crystal, case, theory, remark, solution energy with NH3 consumed and H2O released [eV per N], magnitude of the change in the vacuum-level step ΔE_vac due to doping [eV]
a free-standing (101) film of 6 cation layers cut from anatase (I41/amd) TiO2, "2×1 cell, bare, doped with 2 N for O and 1 O vacancy per 39 Å² cell, dopants in the middle layers", r2SCAN+rVV10, not checked against measurements, 2.719, 0.05